Calculated properties

r²SCAN gives barium metatantalate in C2/m an elastic modulus c46 of 14.2 GPa.
r²SCAN+rVV10 gives C5H4N2O7U in P21/c an elastic modulus c46 of -13.1 GPa.